* Au6Rb4Cs2SbAs3 (Pm, no. 6): LDA (remark: doubtful: it includes the strain energy of another functional's geometry) excess enthalpy over a mechanical mixture of R-3m CsRb2Au3Sb2 and R-3m CsRb2Au3As2 4.477 meV per atom